## Au8 Ba3 Zn3 (space group C2/m, No. 12)
r2SCAN meta-GGA results
mean atomic volume: 23.3 Å³/atom

## Be3 Ni4 Si1 (space group R-3m, No. 166)
r2SCAN meta-GGA results
mean atomic volume: 9.3 Å³/atom

## HfZrSbP (space group P63mc)
r2SCAN meta-GGA results
mean atomic volume: 20.9 Å³/atom

## Cu1 Mg3 Sn2 Y3 (space group P-62m, No. 189)
r2SCAN meta-GGA results
mean atomic volume: 23.8 Å³/atom

## Ba1 Np2 S4 (space group Cmcm, No. 63)
r2SCAN+rVV10 results
mean atomic volume: 27.1 Å³/atom

## Ir1 Mo6 N2 Ni3 (space group P2_1, No. 4)
r2SCAN meta-GGA results
mean atomic volume: 12.3 Å³/atom

## Ca2 Fe1 Pt2 (space group Immm, No. 71)
r2SCAN meta-GGA results
mean atomic volume: 20.8 Å³/atom

## Mn1 Pd6 Pt5 (space group Cmmm, No. 65)
r2SCAN meta-GGA results
mean atomic volume: 15.0 Å³/atom

## Rh3ZnAl2 (space group P4/mmm)
r2SCAN meta-GGA results
mean atomic volume: 13.2 Å³/atom

## La2 Pd3 Si2 (space group C2/m, No. 12)
r2SCAN meta-GGA results
mean atomic volume: 20.1 Å³/atom

## Cs3Pu4Cl12 (space group Im-3)
r2SCAN+U results
mean atomic volume: 37.0 Å³/atom

## Sr6As2PS (space group P21/c)
r2SCAN+rVV10 results
mean atomic volume: 32.7 Å³/atom

## Ni2MnSe6 (space group C2/m)
r2SCAN+rVV10 results
mean atomic volume: 19.9 Å³/atom

## Al4 Zn3 (space group P6/mmm, No. 191)
r2SCAN meta-GGA results
mean atomic volume: 15.7 Å³/atom

## Ag1 Rb1 Te1 (space group P6_3/mmc, No. 194)
r2SCAN+rVV10 results
mean atomic volume: 33.4 Å³/atom

## Ca1 Sb4 Sr5 (space group C2/m, No. 12)
r2SCAN+rVV10 results
mean atomic volume: 37.8 Å³/atom

## Sn2 Ta1 Ti3 (space group Cmmm, No. 65)
r2SCAN meta-GGA results
mean atomic volume: 18.3 Å³/atom

## Sr4CaY3Te8 (space group R-3m)
r2SCAN+rVV10 results
mean atomic volume: 32.7 Å³/atom

## Fr2Cd2Te2S (space group C2/m)
r2SCAN+rVV10 results
mean atomic volume: 38.0 Å³/atom

## Ge1 Mn1 Te3 (space group R-3, No. 148)
r2SCAN+rVV10 results
mean atomic volume: 28.4 Å³/atom

## In1 La9 Mg2 (space group P4/mmm, No. 123)
r2SCAN meta-GGA results
mean atomic volume: 33.7 Å³/atom

## Nd2Co5B2 (space group Cmcm)
r2SCAN meta-GGA results
mean atomic volume: 12.9 Å³/atom

## Ba2 In4 Mg1 Sn3 (space group P-4m2, No. 115)
r2SCAN meta-GGA results
mean atomic volume: 31.2 Å³/atom

## C14H12N2O10Pd (space group P-1, No. 2)
r2SCAN+rVV10 results
mean atomic volume: 9.7 Å³/atom